{"compound": "InGa4AlAs6", "space_group": "P3", "method": "PET-MAD-S 1.6 (machine-learned potential)", "compression modulus [GPa]": 63}